Computed values

According to HSE, a fluorine–vacancy defect pair (F_{O}–V_{Zn}) in ZnO (charge +1, spin 1, about Cs symmetry, nucleus: O with 3 Zn at 1.90 Å, 3.43 Å from the atom with the most spin) has a net p spin on the atom (in its PAW sphere) of 0.055 electrons.